With DFT-r2SCAN, we obtain for AmAs (Fm-3m) a volume of 26.5 Å³/atom. Calculations on a film, in (100) orientation, of Al3Au3La (≈9-Å-thick layer, indices in the ordered crystal's lattice basis) with DFT-HSE06 yield a theoretical band gap of 0.00 eV. Calculations on a film, in (110) orientation, of Al2MnV (slab thickness of about 12 Å) with DFT-PBEsol yield a lattice constant a of 4.146 Å, a lattice constant b of 5.863 Å, a mean distance to the nearest neighbour of 2.475 Å and a height between the outermost atoms of 10.98 Å. Calculations on a neutral lanthanum vacancy defect in AlLaGeO5 (C2/c) (supercell of 32 atoms) with DFT-PBEsol yield a net spin moment of the cell of 3 μB and a largest spin moment on one atom of 0.617 μB. Calculations on TiNbAl6 (C2/m) with DFT-PBEsol yield a bulk modulus of 122 GPa. Calculations on nickel-site tellurium in Ni2SiO4 spinel (1 of 8 replaced) with DFT-r2SCAN yield a net spin moment of the cell of 14 μB and a largest spin moment on one atom of 1.685 μB. With optPBE-vdW, we obtain for Sn2InPd2Au (P-3m1) (remark: doubtful: it includes the strain energy of another functional's geometry) a formation energy of -0.24 eV/atom. Calculations on a (110)-oriented FeMnTa2 surface (P4/mmm) (8.6-Å-thick slab) with rVV10 yield a density of states within about 0.2 eV of the Fermi level of 1.049 states/eV per atom, a spin polarisation near the Fermi level of -9.47 % and a largest spin moment on one atom of 0.848 μB. With DFT-HSE06, we obtain for a neutral indium vacancy defect (next to 3 As and 1 S) in In5As3S3 (Pm) (supercell of 33 atoms) (remark: doubtful) a net spin moment of the cell of 0.500 μB and a largest spin moment on one atom of 0.169 μB. Calculations on oxygen-site nitrogen (site 6 of 7) in TaLa3O7 (P-1) (1 of 28 replaced) with mTASK yield a net spin moment of the cell of 1 μB and a largest spin moment on one atom of 0.611 μB. With DFT-PBEsol, we obtain for a neutral strontium vacancy defect (site 1 of 2) in SnTi2Sr3O9 (P-3m1) (30-atom host supercell, chemical potentials taken from the elemental phases) a formation energy of 8.99 eV. Calculations on Pt substituting for Mo in A15 Mo3Ge (Pm-3n) (1 in 24) with vdW-DF3-opt2 yield a density of states within about 0.4 eV of the Fermi level of 0.575 states/eV per atom. With DFT (LDA), we obtain for tin-site lead in Sn2Ta (P3212) (1 of 18 replaced) a density of states within about 0.4 eV of the Fermi level of 0.438 states/eV per atom. Calculations on Pt4Ni2Fe (Immm) with DFT-r2SCAN (remark: doubtful: it includes the strain energy of another functional's geometry) yield an energy of mixing from FeNi6 and FePt6 in the Immm structure of -90.23 meV/atom. With DFT-r2SCAN, we obtain for Pt2FeV (P4/mmm) (remark: doubtful) a lattice constant a of 3.847 Å and a lattice constant c of 3.819 Å. With DFT (LDA), we obtain for antimony-site palladium in Cu3SbSe4 (I-42m) (1 of 4 replaced) (remark: doubtful: it includes the strain energy of another functional's geometry) a substitution energy of 0.36 eV. Calculations on a (110)-oriented AlGaInSb3 surface (Amm2) (8.2-Å-thick slab) with DFT-PBEsol (remark: doubtful: the cells may differ in a second way, such as a distortion that only some of them made, so their differences needn't come from the stated change) yield a density of states within about 0.2 eV of the Fermi level of 0.322 states/eV per atom. Calculations on orthorhombic PbCl2 with evGW0@PBEsol yield a theoretical smallest direct gap of 4.626 eV. In the lab, it shows a band gap of 4.88 eV (orthorhombic, 298 K). With DFT-PBEsol, we obtain for a neutral magnesium vacancy defect (next to 10 Mg and 2 Nb) in CuNbMg14 (P-6m2) (48-atom host supercell, chemical potentials taken from the elemental phases) a formation energy of 1.57 eV. With DFT (LDA), we obtain for Zn3Ti9CN2 (P-3m1) (remark: doubtful: it includes the strain energy of another functional's geometry) a formation energy of -0.89 eV/atom. Calculations on Al2Ga5In3P6As4 (C2) with DFT (LDA) (remark: doubtful: it includes the strain energy of another functional's geometry) yield a formation energy of -0.33 eV/atom. With mBEEF, we obtain for a (110)-oriented AgPtZrMg surface (F-43m) (7.0-Å-thick slab) a work function of 4.03 eV. Calculations on neutral germanium on the iridium site (4-fold site) in Ir7Y4Ge6 (Im-3m) (supercell of 34 atoms) with DFT-PBEsol yield a density of states within about 0.4 eV of the Fermi level of 0.281 states/eV per atom. With rev-vdW-DF2, we obtain for a (110)-oriented AgPdSr2 surface (Fm-3m) (5.3-Å-thick slab) (remark: doubtful) a work function of 2.49 eV. Calculations on a neutral aluminum vacancy defect in Al3AgTi2 (R-3m) (supercell of 24 atoms) with PBEsol+DMFT yield a largest lasting moment of a d shell in the paramagnet of 0.537 μB and a largest instantaneous moment of a d shell of 1.729 μB. With DFT-HSE06, we obtain for a neutral barium vacancy defect (next to 7 Zn) in Zn3AgBa4 (Pmm2) (supercell of 32 atoms) a density of states within about 0.4 eV of the Fermi level of 0.797 states/eV per atom. Calculations on AlY4S6 (C2) with PET-MAD-S 1.6 (machine-learned potential) yield a formation energy of -2.05 eV/atom. Calculations on PdPtCo2Si2 (P-4m2) with DFT-PBEsol yield a theoretical band gap of 0.00 eV. Calculations on the (100) surface of Li2SrGeS4 (I-42m) (16.3 Å film) with DFT-r2SCAN (remark: doubtful: it includes the strain energy of another functional's geometry) yield a surface energy of 0.49 J/m2. With DFT-r2SCAN, we obtain for a (100)-oriented Zn4HgS3Se2 surface (Imm2) (7.9-Å-thick slab) an electron affinity of 4.08 eV. With PET-OMAD-S (machine-learned potential), we obtain for a neutral indium vacancy defect (next to 3 N) in Al3In3N2As4 (P3m1) (36-atom host supercell, chemical potentials taken from the elemental phases) a formation energy of 3.81 eV. Calculations on aluminum-site silicon in AlPdPt (Pnma) (1 of 8 replaced) with r2SCAN+SOC (remark: doubtful: it includes the strain energy of another functional's geometry) yield a substitution energy of 0.78 eV.